Ru(cyclo[CCHCHCHCHCH])* on Ru(10-15) | optB88-vdW//rev-vdW-DF2 (remark: the same calculation in rev-vdW-DF2 missed its lab check) | formation energy E_f with respect to solid ruthenium and gaseous CH4 and H2: 4.81 eV
CH2CH* on γ-TiAl(110) with Al termination | optB88-vdW//rev-vdW-DF2 (remark: the same calculation in rev-vdW-DF2 missed its lab check) | formation energy with CH4(g) and H2(g) as reference states: 1.89 eV
CH3C(O)CC(CH3)O adsorbed on the Ir (211) facet | optB88-vdW//rev-vdW-DF2 (remark: the same calculation in rev-vdW-DF2 missed its lab check) | ΔE_form with CH4, H2O and H2 gases as the energy reference: 3.44 eV
Ir(CH2CHCH)(CO)3 adsorbed on Al/Ir-terminated IrAl(110) | r2SCAN+rVV10//rev-vdW-DF2 (remark: the same calculation in rev-vdW-DF2 missed its lab check) | formation energy (reference phases: Ir(s), CH4(g), H2O(g), H2(g)): 7.61 eV